[r²SCAN+rVV10] Ba2Pd2Bi [Immm]: ρλ product along the least favorable axis = 75.9 ×10⁻¹⁶ Ω m²